- CoNi$_{11}$Zn$_{4}$C$_{2}$ (Fmmm): optPBE-vdW N(E) within ~0.4 eV of E$_{F}$ 0.676 states/eV per atom, spin polarization near the Fermi level -21.26 %, largest on-site spin moment 1.158 μ_B